{"formula": "Sb₄TeSe₃I₄", "sg": "P3m1, trigonal", "xc": "r2SCAN+D3(BJ)", "calculated electronic band gap [eV]": 1.28}
{"formula": "sodium uranate(V)", "sg": "Pm3̄m, cubic", "xc": "r2SCAN meta-GGA", "calculated electronic band gap [eV]": 1.27}